Calculated properties

Compound & Case & Theory & Remark & Result \\
\hline
β-Si₃N₄(0001) surface terminated with 6.0 NH₂ and 6.0 NH per nm² & band of the N-H stretch of hydrogen-bonded NH2 bonded to Si (one mode per cell) at the reacting site before the step N-HfCl(NH2)2* + NH3 → N-Hf(NH2)3* + HCl (earlier: HfCl4 binds at N-H and loses Cl as HCl, then NH3 replaces the grafted group's Cl with NH2, releasing HCl (twice)), 1.5 nm² per periodic cell & rev-vdW-DF2 & such values missed their lab check in r2SCAN+rVV10 & harmonic frequency 3154 cm-1 \\
Si₄₀C₄₄H₆₀ model of a-SiC:H at 42 at% H & reaction Si-H + HBr → Si-Br + H2 of one molecule with one Si-H bond, at one 1.5 Å bond picked for a low transition state, with the attacked Si bonded to 1 H and 3 C, and the leaving H to 1 Si, with the molecule beside it, before it reacts & r2SCAN+rVV10 & the glass is a bond-switching model & interatomic distance from the attacked Si center to the leaving-group H 1.53 angstrom; Si–Br distance (attacked atom to the molecule's Br) 3.82 angstrom; interatomic distance between the reacting molecule's Br and the migrating H 1.47 angstrom; distance between the leaving H and the transferred H 1.43 angstrom \\